PBEsol on r2SCAN+rVV10 geometries run on Hf_Zr point defect in Pca21-Hf0.5Zr0.5O2, located at the 90° domain wall (head-to-tail configuration, wall plane (011)), a twin that exchanges b and c, by the operation (a,c,b), cations ordered in planes that alternate along a, charge 0, defect at (0.5, 0.5, 0) of the non-polar parent's cell, one defect per 75 Å² of wall, wall moving with oxygen staying in its cation tetrahedron (remark: not checked against measurements) finished: barrier for the wall to step through the defect (easier direction) = 0.050 eV, barrier for the wall to step through the defect (harder direction) = 0.088 eV, highest overall climb for the wall to pass the defect (easier direction) = 0.097 eV, highest overall climb for the wall to pass the defect (harder direction) = 0.098 eV, barrier for the same area of wall without the defect = 0.068 eV
LDA on r2SCAN+rVV10 geometries run on Nb in place of Ta at the 180° domain wall on (11-20) in R3c LiTaO3, the Y wall, charge 0, defect at (0, 0, 0) of the non-polar parent's rhombohedral cell, one defect per 81 Å² of wall (remark: not checked against measurements) finished: barrier for the wall to step through the defect (easier direction) = 0.131 eV, barrier for the wall to step through the defect (harder direction) = 0.131 eV, highest overall climb for the wall to pass the defect (easier direction) = 0.151 eV, highest overall climb for the wall to pass the defect (harder direction) = 0.151 eV, barrier for the same area of wall without the defect = 0.126 eV
r2SCAN+rVV10 run on H substituting for N at the 180° domain wall on (10-10) in wurtzite AlN, inversion domain boundary of zigzag IDB* type, charge state +2, wall area per defect 93 Å², wall advancing as a flat plane (remark: not checked against measurements; uncorrected for its images' field, which can attract the wall) finished: barrier for the wall to step through the defect (easier direction) = 2.509 eV, barrier for the wall to step through the defect (harder direction) = 3.303 eV, highest overall climb for the wall to pass the defect (easier direction) = 3.684 eV, highest overall climb for the wall to pass the defect (harder direction) = 3.762 eV
r2SCAN+rVV10 run on Hf substituting for Al at the 180° domain wall on (10-10) in wurtzite AlN, zigzag IDB* kept flat while moving past a defect of charge +1, one per 94 Å² of wall, crystal biaxially strained by +4% in the basal plane (remark: not checked against measurements; uncorrected for its images' field, which can attract the wall) finished: barrier for the wall to step through the defect (easier direction) = 1.748 eV, barrier for the wall to step through the defect (harder direction) = 1.828 eV, highest overall climb for the wall to pass the defect (easier direction) = 2.121 eV, highest overall climb for the wall to pass the defect (harder direction) = 2.154 eV